First-principles data

* amorphous SiO2 bearing 1.4 free OH groups per nm², ligand transfer O* + PCl3 → O-PCl2* + Cl*, which hands Cl to a top Si atom (originally bonded to 4 O), A = 1.45 nm² per surface cell: ωB97M-V//r2SCAN+rVV10 with a CCSD(T) cluster correction (remark: not checked against measurements; one patch of a glass that a learned potential made; the site is in a strained three-membered ring; the surface is metastable, as it has a lower form) E_ads before reaction (negative = bound) -0.52 eV, E(product) − E(separated reactants) -1.60 eV
* Pbcn Hf0.25Zr0.75O2, zero stress, one Zr24Hf8O64 special quasirandom structure (SQS): r2SCAN+rVV10 crystal volume per cation-sublattice site 36.74 Å^3
* the gas-phase reaction SeHCl → SeCl + H: ωB97M(2)//PBE0-D3(BJ) bond dissociation enthalpy (BDE) at 298 K 299.3 kJ/mol
* diamond-cubic Ge (#227), carbon-oxygen pair (C_Ge–O_i), lowest-energy configuration for each charge state: HSE06 relaxation volume of the defect with charge 0 -15.2 Å^3, lowest (most negative or least positive) strain derivative of the formation energy among defect orientations, (001) biaxial tension, q = 0 71 meV/%, (dE_f/dε_∥)_max over orientations, (001) biaxial strain, tension positive, q = 0 98 meV/%, strain derivative of the defect formation energy for uniaxial stress along [110] (tensile strain positive), charge state 0, minimum over defect orientations -5 meV/%, strain derivative of the defect formation energy for uniaxial stress along [110] (tensile strain positive), charge state 0, maximum over defect orientations 84 meV/%
* TaF3 adsorbed on the Si-terminated TaSi2(10-12) surface: detailed balance with unit sticking on RPBE//rev-vdW-DF2 (remark: the same calculation in rev-vdW-DF2 missed its lab check on binding energies; some starts fell apart, so it may be short-lived) common logarithm of the desorption rate coefficient k_des in s⁻¹ at 200 °C -5.5, common logarithm of the desorption rate coefficient k_des in s⁻¹ at 300 °C -1.6, common logarithm of the desorption rate coefficient k_des in s⁻¹ at 400 °C 1.1
* β-Si3N4 (#176), vacancy-hydrogen pair (V_N–H_i), net charge -3, electron spin 1/2, host N site with 3 bonds to Si averaging 1.74 Å, symmetry close to Cs: r2SCAN on HSE06 geometries total spin-up minus spin-down population of the H atoms 0.01 electrons, total spin-up minus spin-down population of the N atoms 0.30 electrons, total spin-up minus spin-down population of the Si atoms 0.69 electrons
* zinc-blende SiC, beryllium substitutional on silicon, net charge -2 e: r2SCAN Be off-site displacement Δr 0.00 Å
* reaction IrHCl3(g) + e⁻ → IrCl3⁻(g) + H(g): ωB97M-V//ωB97X-D3(BJ) (remark: not checked against measurements; a ground state's spin is unsure) thermochemical threshold Eth(0 K) -0.95 eV
* ZnS (#216), (111) CTB, rotation twin, in-plane biaxial strain of −2%, repeat distance 34 Å along the normal: r2SCAN (remark: not checked against measurements; a shift away from the gap comes only from the repetition) theoretical decrease in band gap -0.003 eV, ΔE_VBM (E_VBM minus that of the perfect crystal) 0.002 eV, conduction-band-edge shift with respect to the defect-free crystal, ΔE_CBM 0.005 eV
* Ga5Ta6 (#194), at the r2SCAN equilibrium geometry: PBEsol + Boltzmann transport with a constant mean free path (remark: not checked against measurements) orbital magnetoresistance with the field perpendicular to the current (three-axis average, field × mean free path = 100 T nm) 2.8 %, orbital magnetoresistance with the field perpendicular to the current (three-axis average, field × mean free path = 1000 T nm) 61 %, ordinary (orbital) longitudinal magnetoresistance averaged over three axes at a field–mean-free-path product of 100 T nm 1.5 %, ordinary (orbital) longitudinal magnetoresistance averaged over three axes at a field–mean-free-path product of 1000 T nm 21 %
* Si0.5Ge0.5(100)-(2×1) with the dangling bond of each dimer atom saturated by one H, reaction Ge-H* + SiHCl3 → Ge-SiHCl2* + HCl, slab cell with a surface area of 1.22 nm²: r2SCAN+rVV10 (remark: one random arrangement of the alloy; other bonds change too) product-state length of the newly formed Si–Ge bond 2.37 Å
* regular network In-O bond near the interface of a-InGaZnO4 with an a-Al2O3 overlayer, 2.0 Å into the amorphous InGaZnO4 from interface 1, total charge 0, reaction: among the atoms of In-O + HF, a step that breaks In-O, In-O, In-O, In-O, Zn-O, O-Al and O-H and forms In-O, In-O, In-F, In-O, O-Al, O-Al and O-H: r2SCAN+rVV10 + transition-state theory with a kT/h prefactor (remark: one path at one site in one model; a more direct path may be much lower; not checked against measurements) order of magnitude, log10(k/s⁻¹), of the forward rate with zero-point vibrational energy correction at 125 °C 3.7, order of magnitude, log10(k/s⁻¹), of the forward rate with zero-point vibrational energy correction at 400 °C 7.7, common logarithm of the zero-point-corrected back-reaction rate in s⁻¹ at 125 °C -2.7, common logarithm of the zero-point-corrected back-reaction rate in s⁻¹ at 400 °C 3.9
* amorphous InGaZnO4 of low density (5.24 g/cm³), O atom (bonded to 2 In and 2 Zn; 3.32 Å from the defect) at an O vacancy (charge +2; the missing O was bonded to 2 In and 2 Zn; nearest metals Zn at 2.3 Å, In at 2.5 Å, Zn at 3.1 Å, Ga at 3.3 Å and In at 3.3 Å): LAK on r2SCAN geometries (remark: such values missed their lab check; a learned potential made the glass) ¹⁷O quadrupole coupling constant (C_Q) 2.79 MHz
* free pair of neutral aluminum and germanium atoms, lowest-energy spin-unrestricted solution found: scalar-relativistic r2SCAN ⟨S**2⟩ at r = 0.2 Å 3.75, ⟨S**2⟩ at r = 0.25 Å 0.75, ⟨S**2⟩ at r = 0.3 Å 0.75, ⟨S**2⟩ at r = 0.35 Å 0.75, ⟨S**2⟩ at r = 0.4 Å 0.75, ⟨S**2⟩ at r = 0.45 Å 0.76
* In2O3 with an amorphous structure, In atom (bonded to 6 O at 2.11 to 2.31 Å), undefected host, quenched structure no. 4: LAK on r2SCAN geometries (remark: such values missed their lab check, which had only other elements; a learned potential made the glass) ¹¹⁵In quadrupolar coupling constant C_Q 141 MHz
* isolated Al atom dissolved in bond-switching-generated amorphous SiO2 of standard density, charge state q = 0, lowest-energy site per supercell, averaged over supercells: r2SCAN (remark: not checked against measurements; the glass is a bond-switching model) solution energy referenced to bulk Al 1.75 eV, E_sol (ref. free Al atom) -1.84 eV
* polar orthorhombic (Pca21) Hf0.5Zr0.5O2 with Ti on 6.25% of the cation sites, (111) epitaxial film, biaxial strain of +1%, alloy modelled by one Hf15Zr15Ti2O64 SQS, spatially uniform switching via a tetragonal structure: r2SCAN+rVV10 transition-state cell volume normalised by the number of cation sites 33.59 Å^3, theoretical electronic band gap (at the transition state) 3.61 eV
* the reaction Ni(CH3N(CH2)CH2CH2N(CH3)CH3)Cl2* → NiCl2* + CH3N(CH2)CH2CH2N(CH3)CH3* on Ni/Si-terminated NiSi(111): RPBE//rev-vdW-DF2 (remark: this method puts whole depositions too far uphill) ΔE_rxn (species adsorbed separately) -0.06 eV
* the reaction CH* → C* + H* on Mo(110) precovered with 10.7 O per nm², 1.12 nm² cell: rev-vdW-DF2 (remark: this method missed its lab check on clean surfaces' barriers; the layer has a lower arrangement that the search missed; the layer rearranges into a higher form than its reference, and a lower one may exist) activation energy (Ea) relative to the adsorbed reactant state 0.98 eV, transition-state energy relative to that on the clean surface, both referenced to the gas phase 0.30 eV
* Al2O3 on 4H-SiC(0001), Si atom (bonded to 1 H at 1.48 Å and 3 C at 1.88 Å; 0.9 Å into the 4H-SiC from the interface at the Si face (0001) of 4H-SiC) in a stack: PBEsol ΔSCF on HSE06 geometries (remark: atoms' shifts narrowly missed their lab check; one small model of the interface; the frozen core made Si's shifts 12% too large in test molecules) ΔBE(Si 2p) vs. the 4H-SiC interior mean -0.18 eV, Si 2p BE shift excluding final-state screening, referenced to the mean line in the interior of the 4H-SiC -0.35 eV, Si 2p final-state shift vs. the mean BE inside the 4H-SiC 0.17 eV
* amorphous indium gallium zinc oxide with an atomic ratio of In:Ga:Zn = 10:1:1, O atom (neighbours In at 2.02 Å (which has 5 O), In at 2.04 Å (5 O), In at 2.15 Å (4 O); 3.19 Å from the defect) at an O vacancy (charge 0; the missing O was bonded to 2 In and 1 Ga; nearest metals In at 1.7 Å, In at 1.8 Å, Ga at 2.2 Å, In at 3.6 Å and Zn at 3.8 Å): LAK with a full core hole on r2SCAN geometries (remark: such values missed their lab check; a learned potential made the glass; it may ionize in a larger cell) O K-edge absorption onset shift relative to the same atom without the defect -0.58 eV, O K-edge XAS centroid shift vs. the same atom in the defect-free structure 0.02 eV
* an isolated pair of neutral Y and Zr atoms, lowest electronic state found, head-on collision, by centre-of-mass energy: scalar-relativistic r2SCAN (remark: not checked against measurements; r2SCAN's free Zr atom has a configuration that isn't the lowest in CCSD(T)) r_min(E = 1 eV) 1.943 Å, r_min(E = 3 eV) 1.841 Å, r_min(E = 10 eV) 1.659 Å, r_min(E = 30 eV) 1.438 Å, r_min(E = 100 eV) 1.162 Å
* gaseous Mo(CO)6, name: hexacarbonylmolybdenum: ωB97M-V//ωB97X-D3(BJ) (remark: far from the other functionals) vertical IE 8.34 eV, AIE 7.96 eV
* Mo cluster with 3 atoms on Ag(111), most stable cluster geometry obtained, surface reaction not included: RPBE (remark: the same calculation in r2SCAN+rVV10 missed its lab check) Eb = [n E_adatom/slab − E_cluster/slab − (n − 1) E_slab]/n 1.69 eV, energy required to detach a single atom from the cluster onto the bare surface as an isolated adatom 2.19 eV, E/atom above the bulk metal 2.52 eV, average binding energy per atom of the supported cluster, free-atom reference (positive = bound) 3.13 eV